amorphous In-Ga oxide (In:Ga = 2:1), In atom (bonded to 5 O; 3.76 Å from the defect) at an O vacancy holding one H (charge +1; as H on metal; the missing O was bonded to 2 In and 1 Ga; nearest metals Ga at 2.0 Å, In at 2.1 Å, In at 2.2 Å, In at 3.4 Å and In at 3.6 Å) | HSE06 on r²SCAN geometries (remark: such values missed their lab check, which had only other elements; a learned potential made the glass; includes a lasting rearrangement of the glass) | ¹¹⁵In nuclear quadrupole coupling constant (C_Q): -172 MHz
amorphous In-Zn-O with In:Zn = 5:1, In atom (bonded to 6 O; 2.99 Å from the defect) at interstitial H (charge -1; as a hydroxyl; nearest metals Zn at 2.5 Å, In at 2.6 Å, In at 2.9 Å, In at 2.9 Å and In at 3.0 Å) | r²SCAN (remark: such values missed their lab check, which had only other elements; a learned potential made the glass; it may ionize in a larger cell; metals trap two of the electrons, and in HSE06 such forms are almost never as stable as charge +1) | ¹¹⁵In nuclear quadrupole coupling constant (C_Q): -234 MHz | asymmetry parameter of the nuclear quadrupole interaction: 0.85
amorphous multicomponent oxide with In, Ga and Zn cations in a mole ratio of 2:1:2, In atom (bonded to 5 O at 2.03 to 2.21 Å), pristine structure from quench run 5 | r²SCAN with semicore states (remark: such values missed their lab check, which had only other elements; a learned potential made the glass) | ¹¹⁵In nuclear quadrupole coupling constant (C_Q): 246 MHz
reduced-density amorphous InGaZnO4 (ρ = 5.24 g cm⁻³), In atom (bonded to 6 O; 3.63 Å from the defect) at an O vacancy holding two H (charge 0; as two H on metals; the missing O was bonded to 1 In, 1 Ga and 1 Zn; nearest metals Ga at 1.7 Å, Zn at 2.0 Å, In at 2.6 Å, Zn at 3.0 Å and In at 3.6 Å) | r²SCAN (remark: such values missed their lab check, which had only other elements; a learned potential made the glass; includes a lasting rearrangement of the glass) | ¹¹⁵In nuclear quadrupole coupling constant (C_Q): 194 MHz | asymmetry parameter of the nuclear quadrupole interaction: 0.52
amorphous In2O3, In atom (bonded to 4 O; to 5 O without the defect; 2.49 Å from the defect) at an O vacancy (charge 0; the missing O was bonded to 3 In; nearest metals In at 1.9 Å, In at 2.0 Å, In at 2.3 Å, In at 2.5 Å and In at 3.4 Å) | LAK on r²SCAN geometries (remark: such values missed their lab check, which had only other elements; a learned potential made the glass; it may ionize in a larger cell; includes a lasting rearrangement of the glass) | ¹¹⁵In nuclear quadrupole coupling constant (C_Q): -136 MHz
amorphous multicomponent oxide with In, Ga and Zn cations in a mole ratio of 1:4:1, In atom (bonded to 6 O at 2.12 to 2.24 Å), pristine structure from quench run 8 | LAK on r²SCAN geometries (remark: such values missed their lab check, which had only other elements; a learned potential made the glass) | ¹¹⁵In nuclear quadrupole coupling constant (C_Q): -58 MHz
amorphous In-Zn-O with In:Zn = 2:1, In atom (bonded to 5 O; 2.83 Å from the defect) at an O vacancy (charge +2; the missing O was bonded to 3 In and 1 Zn; nearest metals In at 2.3 Å, In at 2.5 Å, In at 2.6 Å, In at 2.8 Å and Zn at 2.9 Å) | HSE06 on r²SCAN geometries (remark: such values missed their lab check, which had only other elements; a learned potential made the glass; includes a lasting rearrangement of the glass) | ¹¹⁵In nuclear quadrupole coupling constant (C_Q): 176 MHz
amorphous multicomponent oxide with In, Ga and Zn cations in a mole ratio of 2:3:1, In atom (bonded to 6 O at 2.08 to 2.35 Å), pristine structure from quench run 3 | r²SCAN with semicore states (remark: such values missed their lab check, which had only other elements; a learned potential made the glass) | ¹¹⁵In nuclear quadrupole coupling constant (C_Q): 219 MHz
amorphous In-Zn-O with In:Zn = 1:3, In atom (bonded to 6 O at 2.09 to 2.27 Å), pristine structure from quench run 5 | LAK on r²SCAN geometries (remark: such values missed their lab check, which had only other elements; a learned potential made the glass; the sign means little, as η is near 1) | ¹¹⁵In nuclear quadrupole coupling constant (C_Q): 160 MHz
amorphous multicomponent oxide with In, Ga and Zn cations in a mole ratio of 3:2:1, In atom (bonded to 6 O; 2.60 Å from the defect) at interstitial H (charge -1; as a hydroxyl; nearest metals In at 2.6 Å, In at 2.6 Å, Ga at 2.7 Å, In at 2.7 Å and Ga at 3.0 Å) | r²SCAN (remark: such values missed their lab check, which had only other elements; a learned potential made the glass; it may ionize in a larger cell; metals trap two of the electrons, and in HSE06 such forms are almost never as stable as charge +1) | ¹¹⁵In nuclear quadrupole coupling constant (C_Q): 198 MHz | asymmetry parameter of the nuclear quadrupole interaction: 0.67
amorphous multicomponent oxide with In, Ga and Zn cations in a mole ratio of 5:1:3, In atom (bonded to 4 O; 3.06 Å from the defect) at interstitial H (charge +1; as a hydroxyl; nearest metals In at 2.5 Å, Ga at 2.5 Å, Zn at 2.9 Å, In at 2.9 Å and In at 3.1 Å) | HSE06 on r²SCAN geometries (remark: such values missed their lab check, which had only other elements; a learned potential made the glass; includes a lasting rearrangement of the glass) | ¹¹⁵In nuclear quadrupole coupling constant (C_Q): 265 MHz
amorphous In-Ga-Zn oxide (In:Ga:Zn = 4:1:1), In atom (bonded to 5 O; 2.48 Å from the defect) at interstitial H (charge -1; as a hydroxyl; nearest metals In at 2.5 Å, In at 2.5 Å, Zn at 2.5 Å, In at 2.8 Å and In at 3.0 Å) | LAK on r²SCAN geometries (remark: such values missed their lab check, which had only other elements; a learned potential made the glass; metals trap two of the electrons, and in HSE06 such forms are almost never as stable as charge +1; includes a lasting rearrangement of the glass; the sign means little, as η is near 1) | ¹¹⁵In nuclear quadrupole coupling constant (C_Q): 205 MHz